* monoclinic HfO2 (P21/c), C on O's site next to a vacancy of O, charge -1, spin 1/2, on the O site with 4 Hf at a mean 2.20 Å and the O site with 3 Hf at a mean 2.08 Å, about C1 symmetry, nucleus: Hf with 7 O at 2.05 to 2.26 Å, 3.37 Å from the atom with the most spin: HSE06 (remark: hardly checked against measurements for such a metal; the orbital term is left out, and may be large; the isotropic part lacks core polarization) principal ¹⁷⁷Hf hyperfine value (smallest in size) 18.6 MHz, principal ¹⁷⁷Hf hyperfine value (middle in size) 19.2 MHz, principal ¹⁷⁷Hf hyperfine value (largest in size) 20.2 MHz